formula & space group & functional & remark & energy above the convex hull [meV atom⁻¹] & density ρ [g/cm^3] \\
\hline
CsEr$_5$S$_8$ & #12 & r²SCAN+rVV10 & 4f levels left out & 14 & 5.59 \\